{"compound": "AgCu3O4", "space_group": "Cmmm", "system": "(110) facet", "method": "r2SCAN meta-GGA", "r²SCAN adsorption energy of F [eV]": 0.31}
{"compound": "BFe6Ga2", "space_group": "P-62m", "system": "(10-10) facet", "method": "r2SCAN meta-GGA", "r²SCAN adsorption energy of F [eV]": -1.12}